First-principles data

compound & symmetry & theory & density of electronic states at ε$_{F}$ [per eV per atom] \\
\hline
Re$_{2}$RhBa$_{4}$O$_{12}$ & No. 160 & r2SCAN meta-GGA & 0.26 \\
HI$_{2}$ & No. 12 & r2SCAN+rVV10 & 0.17 \\
Al$_{2}$MnGe & No. 63 & r2SCAN meta-GGA & 0.15 \\
Mg4AuBi & Pmc21 & r2SCAN meta-GGA & 0.23 \\
RhAgSn4 & I4/mcm & r2SCAN meta-GGA & 0.31 \\
ZrNi9In2 & R-3m & r2SCAN meta-GGA & 0.81 \\
Ca3U2PuN6 & C2/m & r2SCAN meta-GGA & 0.36 \\
IrCr$_{2}$V$_{8}$ & No. 12 & r2SCAN meta-GGA & 0.85 \\
Fe$_{3}$CoCa$_{2}$Sr$_{2}$O$_{12}$ & No. 6 & r2SCAN+U & 0.13 \\
Pt$_{3}$NiY$_{2}$Ge$_{4}$ & No. 115 & r2SCAN meta-GGA & 0.59 \\
Ru$_{4}$FeZr$_{5}$ & No. 123 & r2SCAN meta-GGA & 0.28 \\
MgCuBi & P63mc & r2SCAN meta-GGA & 0.18 \\
Y6AuSe5 & C2/m & r2SCAN meta-GGA & 0.31 \\
HfPd & Pm-3m & r2SCAN meta-GGA & 0.83 \\
BaAg10In2 & Fmmm & r2SCAN meta-GGA & 0.29 \\
Ru$_{4}$CaAs$_{12}$ & No. 204 & r2SCAN meta-GGA & 0.32 \\